DFT results

According to r²SCAN, NaH3Se2O6 (sodium trihydrogen selenite) (P21/c) has a pressure coefficient of the band gap dE_g/dP of -16.3 meV/GPa, a theoretical band gap volume deformation potential of 0.32 eV, a theoretical hydrostatic deformation potential of the lowest direct gap (dE/d ln V) of 0.18 eV and a hydrostatic bulk modulus of 20.0 GPa.
At the r²SCAN level, YCd3 (Cmcm) shows an imaginary dielectric function ε2 (interband only) at 0.5 eV of 64, an imaginary dielectric function ε2 (interband only) at 0.75 eV of 44, an imaginary dielectric function ε2 (interband only) at 1 eV of 33, an imaginary dielectric function ε2 (interband only) at 1.25 eV of 31, an imaginary dielectric function ε2 (interband only) at 1.5 eV of 24 and an imaginary dielectric function ε2 (interband only) at 2 eV of 14.
At the r²SCAN level, Ir4PtAl5 (P4/mmm) shows a visible light transmission (VLT) through a 10 nm film of 41 %, a spectral width of the hyperbolic regime of 0.00 eV and an absorptive part ε2 of the interband dielectric function averaged from 800 to 2500 nm of 34.
At the r²SCAN level, Ca2Ag6In (P-3m1) shows an imaginary dielectric function ε2 (interband only) at 0.5 eV of 101, an imaginary dielectric function ε2 (interband only) at 0.75 eV of 74, an imaginary dielectric function ε2 (interband only) at 1 eV of 50, an imaginary dielectric function ε2 (interband only) at 1.25 eV of 28, an imaginary dielectric function ε2 (interband only) at 1.5 eV of 19 and an imaginary dielectric function ε2 (interband only) at 2 eV of 10.
At the r²SCAN level, Fr2TeO2F4 (C2/m) shows a formation energy relative to the convex hull of 0.0 meV/atom, a volumetric mass density of 6.12 g cm⁻³ and a formation energy per atom including spin-orbit coupling of -2.207 eV per atom.
According to r²SCAN, Pd9SnSb2 (P4/mmm) has a D(EF) with spin-orbit interaction of 0.55 per eV per atom.
At the r2SCAN+U level, FeVAsO6 (P42nm) shows a net magnetic moment μ of 0.00 μ_B/atom.
According to r2SCAN+rVV10, BaRu2Sb2 (I4/mmm) has a Re εr at 633 nm wavelength of 3.9 and an imaginary dielectric function ε2(633 nm) of 16.
According to r²SCAN, Y3Sc (P-6m2) has a 450 nm reflectance of 54 %, a 550 nm reflectance of 55 %, a 633 nm reflectance of 54 % and a 650 nm reflectance of 53 %.
At the r²SCAN level, MgRh2Zn2Ga2 (R-3m) shows a plasma energy of 5.50 eV, an rms Fermi velocity ⟨v_F²⟩^(1/2) of 6.37 ×10⁵ m/s, a resistivity–mean free path product (ρλ) of 11.3 ×10⁻¹⁶ Ω m², a smallest principal plasma frequency of 3.99 eV, a maximum Drude plasma frequency of 6.12 eV and a product of resistivity and electron mean free path along the most favourable axis of 9.78 ×10⁻¹⁶ Ω m².
At the r2SCAN+rVV10 level, La4As3Se (I4/mmm) shows an absorption cross section per unit volume of a small sphere in water from 400 to 700 nm of 9.8 μm²/μm³ and an absorption cross section per unit volume of a small sphere in water from 700 to 1350 nm of 6.5 μm²/μm³.
According to r²SCAN, LaAu3Zn9 (C2/m) has an imaginary dielectric function ε2 (interband only) at 3 eV of 9.3 and an imaginary dielectric function ε2 (interband only) at 5 eV of 6.0.
According to r²SCAN, Rh3PtB (C2/m) has a D(EF) with spin-orbit interaction of 1.02 per eV per atom and a cohesive energy per atom with spin-orbit coupling (SOC) of 5.57 eV per atom.
At the r²SCAN level, HfV4Mn5 (P4/mmm) shows a Vzz(Hf) of -13.8 ×10²¹ V/m², a ηQ(Hf) of 0.00, a magnitude of e²qQ/h at the Hf site of 1124 MHz and a highest nuclear quadrupole resonance frequency of hafnium of 241 MHz.
According to r2SCAN+rVV10, La6BiP2S3 (C2/m) has an imaginary dielectric function ε2 (interband only) at 3 eV of 6.0 and an imaginary dielectric function ε2 (interband only) at 5 eV of 6.9.
According to r²SCAN, LaPt2GaGe (P4/nmm) has a formation energy per atom of -1.06 eV per atom.
According to r2SCAN+U, MgTi2O4 (P21) has a hole effective mass at 22° from the a axis of 6.7 m_0, a hole mass along an axis tilted 7° from [101] of 20 m_0 and a mh* (∥ b) of 32 m_0.
At the r2SCAN+rVV10 level, C10H8Br2CdN2 (C2/c) shows a pressure coefficient of the band gap dE_g/dP of -53.4 meV/GPa, a theoretical band gap volume deformation potential of 0.75 eV, a theoretical hydrostatic deformation potential of the lowest direct gap (dE/d ln V) of 0.94 eV and a hydrostatic bulk modulus of 14.1 GPa.
According to HSE06, TcClF3 (Cmmm) has a theoretical band gap of 2.87 eV.
At the r2SCAN+rVV10 level, ScTeS (Cmcm) shows an elastic stiffness C11 of 89.6 GPa, an elastic stiffness C12 of 30.1 GPa, an elastic stiffness C13 of 27.1 GPa, an elastic stiffness C22 of 79.8 GPa, an elastic stiffness C23 of 25.8 GPa and an elastic stiffness C33 of 154 GPa.
According to r2SCAN shifted to the HSE06 gap, AgMg2WO6 (P21/c) has a threshold energy for direct absorption of 10 per micrometer of 1.90 eV, an α at 589 nm (direct transitions only) of 32 per μm and an ideal solar cell efficiency η (thickness L = 0.5 μm, direct absorption) of 21.6 %.
According to r²SCAN, Li3Ce2AgS6 (C2/m) has an electron effective mass of 36.00 m_0.
According to r²SCAN, MnCu7 (Fm-3m) has an absorption cross section per unit volume of a small sphere in water from 400 to 700 nm of 19 μm²/μm³ and an absorption cross section per unit volume of a small sphere in water from 700 to 1350 nm of 3.1 μm²/μm³.
At the r²SCAN level, TiNiZnAl (F-43m) shows an average net Bader charge per Ti atom of 1.29 e, an average net Bader charge per Ni atom of -1.59 e, an average net Bader charge per Zn atom of -1.00 e and an average net Bader charge per Al atom of 1.30 e.